Crystal; Symmetry; Case; Method; Result
ZnSnAs2 (zinc tin diarsenide); P-4m2; at 600 K; r²SCAN+rVV10; "κph ∥ a 9.8 W m⁻¹ K⁻¹; κ_lat (b axis) 9.8 W m⁻¹ K⁻¹; LTC along the c-axis 8.4 W m⁻¹ K⁻¹"
SrCuSi4O10 (strontium copper tetrasilicate); P4/ncc; -; r²SCAN; "Sr-projected mean phonon frequency 132 cm⁻¹; Cu-projected mean phonon frequency 225 cm⁻¹; Si-projected mean phonon frequency 604 cm⁻¹; O-projected mean phonon frequency 511 cm⁻¹"
Ba2In2O5 (barium indium oxide); C2/m; -; r²SCAN; "phonon free energy at 50 K 47 meV per atom; phonon free energy at 100 K 44 meV per atom; phonon free energy at 200 K 28 meV per atom; phonon free energy at 298 K 4 meV per atom; phonon free energy at 600 K -111 meV per atom; phonon free energy at 1000 K -321 meV per atom"
Sr2(NO3)(OH)3; P-62m; -; r²SCAN; "ordinary index of refraction no (E ⊥ c) 1.670; n (E ∥ c) 1.590"